Calculated properties

| crystal | space group | system | theory | remark | result |
|---|---|---|---|---|---|
| Cd<sub>5</sub>ZnS<sub>5</sub>Se | Cm | substitutional As impurity at the S site (As<sub>S</sub>) (site 1 of 5), doped with 20% arsenic | hybrid DFT (HSE06) | - | calculated highest occupied to lowest unoccupied eigenvalue gap 0.000 eV |
| Pb<sub>5</sub>SnTe<sub>6</sub> | P2/m | neutral Te on the Pb site (Te<sub>Pb</sub>) (site 2 of 3), cell size N<sub>atoms</sub> = 24 | hybrid DFT (HSE06) | - | calculated highest occupied to lowest unoccupied eigenvalue gap 0.000 eV |
| InAl<sub>4</sub>BAs<sub>6</sub> | P3m1 | substitutional Sn impurity at the As site (Sn<sub>As</sub>) (site 4 of 6), 1/24 substitution | SOGGA | doubtful: the moment doesn't fit the electron count, so bands are partly filled on this k-mesh | calculated highest occupied to lowest unoccupied eigenvalue gap 0.000 eV |
| orthorhombic FeSi<sub>2</sub> | - | substitutional Cl impurity at the Si site (Cl<sub>Si</sub>) (site 1 of 2), 1/16 substitution | DFT (PBEsol) | - | calculated highest occupied to lowest unoccupied eigenvalue gap 0.000 eV |
| ZnIn2Se4 | I41/amd | Ag substituting for Zn, 1 in 4 | optB88-vdW | - | calculated highest occupied to lowest unoccupied eigenvalue gap 0.000 eV |
| ZrTiGe<sub>2</sub>O<sub>8</sub> | Cm | neutral Ge vacancy defect (Vac<sub>Ge</sub>) (6-fold site), cell size N<sub>atoms</sub> = 36 | DD-r2SCANH | - | calculated highest occupied to lowest unoccupied eigenvalue gap 1.639 eV; cell spin magnetic moment 4 μB; largest local magnetic moment (spin contribution) 0.931 μB |
| Ba<sub>2</sub>BiNbO<sub>6</sub> | I4/m | neutral Nb vacancy defect (Vac<sub>Nb</sub>), cell size N<sub>atoms</sub> = 40 | DFT (r2SCAN) | doubtful: a missing or small moment may come from starting with too little spin, or none | calculated highest occupied to lowest unoccupied eigenvalue gap 0.000 eV |
| CdHgSeTe | R3m | - | hybrid DFT (HSE06) | - | calculated highest occupied to lowest unoccupied eigenvalue gap 0.128 eV |
| Pb4SeTe3 | Pm | neutral Se-on-Te antisite (site 1 of 3), 32-atom cell | DFT (PBEsol) | - | calculated highest occupied to lowest unoccupied eigenvalue gap 0.000 eV |
| In<sub>4</sub>Ga<sub>2</sub>PAs<sub>5</sub> | Pm | neutral As on the Ga site (As<sub>Ga</sub>) (site 1 of 2), cell size N<sub>atoms</sub> = 24 | hybrid DFT (HSE06) | - | calculated highest occupied to lowest unoccupied eigenvalue gap 0.000 eV |
| AgCuIn2Se4 | I-42m | Sb substituting for Se, 1 in 16 | hybrid DFT (HSE06) | - | calculated highest occupied to lowest unoccupied eigenvalue gap 0.000 eV |
| YPd<sub>3</sub>Se<sub>4</sub> | Pm-3n | neutral Pd on the Se site (Pd<sub>Se</sub>), cell size N<sub>atoms</sub> = 32 | hybrid DFT (HSE06) | - | calculated highest occupied to lowest unoccupied eigenvalue gap 0.000 eV |